First-principles data

Calculations on monoclinic Pd4CuAl in C2/m with r2SCAN yield an interband ε2 (0.5 eV) of 43, an interband ε2 (0.75 eV) of 27, an interband ε2 (1 eV) of 27, an interband ε2 (1.25 eV) of 26, an interband ε2 (1.5 eV) of 22 and an interband ε2 (2 eV) of 16.
With r2SCAN, we obtain for LaAl3Si2 in P6/mmm an interband ε2 (0.5 eV) of 92, an interband ε2 (0.75 eV) of 58, an interband ε2 (1 eV) of 35, an interband ε2 (1.25 eV) of 39, an interband ε2 (1.5 eV) of 34 and an interband ε2 (2 eV) of 27.
With r2SCAN, we obtain for trigonal ordered Sr0.5Ca0.5AuAl in P-3m1 an interband ε2 (3 eV) of 3.9 and an interband ε2 (5 eV) of 5.6.
With r2SCAN, we obtain for tetragonal CrMn2InN in P4/mmm an interband ε2 (0.5 eV) of 35, an interband ε2 (0.75 eV) of 30, an interband ε2 (1 eV) of 26, an interband ε2 (1.25 eV) of 22, an interband ε2 (1.5 eV) of 26 and an interband ε2 (2 eV) of 17.
Calculations on trigonal CuAs2Se in P3m1 with r2SCAN+rVV10 yield an interband ε2 (0.5 eV) of 35, an interband ε2 (0.75 eV) of 19, an interband ε2 (1 eV) of 5.1, an interband ε2 (1.25 eV) of 4.6, an interband ε2 (1.5 eV) of 6.6 and an interband ε2 (2 eV) of 10.
With r2SCAN, we obtain for tetragonal Sc5ZnGa4 in P4/mmm an interband ε2 (0.5 eV) of 13, an interband ε2 (0.75 eV) of 17, an interband ε2 (1 eV) of 22, an interband ε2 (1.25 eV) of 38, an interband ε2 (1.5 eV) of 38 and an interband ε2 (2 eV) of 25.
Calculations on PdTi2S4 in C2/m with r2SCAN yield an interband ε2 (3 eV) of 9.3 and an interband ε2 (5 eV) of 7.1.
Calculations on orthorhombic BaCaCuGe3 in Fmmm with r2SCAN yield an interband ε2 (0.5 eV) of 9.5, an interband ε2 (0.75 eV) of 12, an interband ε2 (1 eV) of 20, an interband ε2 (1.25 eV) of 14, an interband ε2 (1.5 eV) of 14 and an interband ε2 (2 eV) of 19.